DFT results

r²SCAN run on Sr3Mg4Ga4 (Immm) finished: unscreened plasma energy of the conduction electrons = 3.26 eV, smallest principal Drude plasma energy ħω_p = 3.03 eV, energy of the lowest plasmon mode = 11.33 eV, solar absorptance of an opaque sample = 42 %, VLT (10 nm film) = 16 %, hyperbolic spectral bandwidth Δ(ħω) = 0.00 eV
r²SCAN run on Ca2Pt4AuSi3 (calcium platinum gold silicide) (P-4m2) finished: unscreened plasma energy of the conduction electrons = 4.84 eV, smallest principal Drude plasma energy ħω_p = 4.00 eV, energy of the lowest plasmon mode = 14.80 eV, quasi-static Q_LSPR (−ε_1/ε_2) at 633 nm = 0.54, solar absorptance of an opaque sample = 37 %, VLT (10 nm film) = 36 %
r²SCAN run on Ti5Si2C3 (R-3m) finished: unscreened plasma energy of the conduction electrons = 4.13 eV, smallest principal Drude plasma energy ħω_p = 2.79 eV, energy of the lowest plasmon mode = 20.61 eV, solar absorptance of an opaque sample = 47 %, VLT (10 nm film) = 24 %, hyperbolic spectral bandwidth Δ(ħω) = 0.00 eV
r²SCAN run on Ca2Ag5Ga2 intermetallic (P4/mmm) finished: unscreened plasma energy of the conduction electrons = 5.92 eV, smallest principal Drude plasma energy ħω_p = 4.76 eV, energy of the lowest plasmon mode = 10.55 eV, quasi-static Q_LSPR (−ε_1/ε_2) at 633 nm = 1.2, solar absorptance of an opaque sample = 24 %, VLT (10 nm film) = 35 %
r²SCAN run on HfNi4B4 (P42/nmc) finished: unscreened plasma energy of the conduction electrons = 4.11 eV, smallest principal Drude plasma energy ħω_p = 3.73 eV, energy of the lowest plasmon mode = 20.95 eV, solar absorptance of an opaque sample = 43 %, VLT (10 nm film) = 26 %, hyperbolic spectral bandwidth Δ(ħω) = 0.00 eV
r²SCAN run on YAg3Zn intermetallic (P21/m) finished: unscreened plasma energy of the conduction electrons = 3.41 eV, smallest principal Drude plasma energy ħω_p = 2.97 eV, energy of the lowest plasmon mode = 9.46 eV, quasi-static Q_LSPR (−ε_1/ε_2) at 633 nm = 1.1, solar absorptance of an opaque sample = 27 %, VLT (10 nm film) = 29 %
r²SCAN run on Ba2Zn6Ge3 (barium zinc germanide) (P-62m) finished: unscreened plasma energy of the conduction electrons = 2.63 eV, smallest principal Drude plasma energy ħω_p = 1.76 eV, energy of the lowest plasmon mode = 11.66 eV, onset of interband transitions = 0.55 eV, solar absorptance of an opaque sample = 49 %, VLT (10 nm film) = 15 %
r²SCAN run on CaMg3Rh intermetallic (P21/m) finished: unscreened plasma energy of the conduction electrons = 4.38 eV, smallest principal Drude plasma energy ħω_p = 3.87 eV, energy of the lowest plasmon mode = 8.87 eV, quasi-static Q_LSPR (−ε_1/ε_2) at 633 nm = 1.1, solar absorptance of an opaque sample = 28 %, VLT (10 nm film) = 37 %
r2SCAN+rVV10 run on NaCePdSe3 (P21/m) finished: unscreened plasma energy of the conduction electrons = 1.53 eV, smallest principal Drude plasma energy ħω_p = 0.37 eV, energy of the lowest plasmon mode = 15.21 eV, solar absorptance of an opaque sample = 70 %, VLT (10 nm film) = 54 %, hyperbolic spectral bandwidth Δ(ħω) = 0.12 eV
r2SCAN+rVV10 run on Sc4Bi2AsTe (P2/m) finished: unscreened plasma energy of the conduction electrons = 3.33 eV, smallest principal Drude plasma energy ħω_p = 3.23 eV, energy of the lowest plasmon mode = 16.17 eV, solar absorptance of an opaque sample = 58 %, VLT (10 nm film) = 33 %, hyperbolic spectral bandwidth Δ(ħω) = 0.00 eV
r²SCAN run on VRuRh4 intermetallic (Cmmm) finished: unscreened plasma energy of the conduction electrons = 5.95 eV, smallest principal Drude plasma energy ħω_p = 5.31 eV, energy of the lowest plasmon mode = 9.50 eV, quasi-static Q_LSPR (−ε_1/ε_2) at 633 nm = 0.64, solar absorptance of an opaque sample = 22 %, VLT (10 nm film) = 8 %
r²SCAN run on La2PtCuSi4 (lanthanum platinum copper silicide) (Amm2) finished: unscreened plasma energy of the conduction electrons = 3.38 eV, smallest principal Drude plasma energy ħω_p = 3.13 eV, energy of the lowest plasmon mode = 15.38 eV, quasi-static Q_LSPR (−ε_1/ε_2) at 633 nm = 0.01, solar absorptance of an opaque sample = 44 %, VLT (10 nm film) = 26 %
r²SCAN run on Nb2Mo3 intermetallic (I4/mmm) finished: unscreened plasma energy of the conduction electrons = 7.21 eV, smallest principal Drude plasma energy ħω_p = 6.71 eV, energy of the lowest plasmon mode = 11.11 eV, quasi-static Q_LSPR (−ε_1/ε_2) at 633 nm = 0.11, solar absorptance of an opaque sample = 33 %, VLT (10 nm film) = 15 %
r²SCAN run on Ti2FeRh intermetallic (Fm-3m) finished: unscreened plasma energy of the conduction electrons = 4.65 eV, energy of the lowest plasmon mode = 12.60 eV, solar absorptance of an opaque sample = 42 %, VLT (10 nm film) = 19 %, average interband dielectric loss factor ε″ over the 800–2500 nm band = 30
r²SCAN run on HfTa5Mn4 intermetallic (P4/mmm) finished: unscreened plasma energy of the conduction electrons = 3.78 eV, smallest principal Drude plasma energy ħω_p = 3.01 eV, energy of the lowest plasmon mode = 21.15 eV, solar absorptance of an opaque sample = 42 %, VLT (10 nm film) = 13 %, hyperbolic spectral bandwidth Δ(ħω) = 0.00 eV
r2SCAN+rVV10 run on InSn2Bi intermetallic (Pmmn) finished: unscreened plasma energy of the conduction electrons = 7.40 eV, smallest principal Drude plasma energy ħω_p = 7.01 eV, energy of the lowest plasmon mode = 13.36 eV, quasi-static Q_LSPR (−ε_1/ε_2) at 633 nm = 1.2, solar absorptance of an opaque sample = 17 %, VLT (10 nm film) = 11 %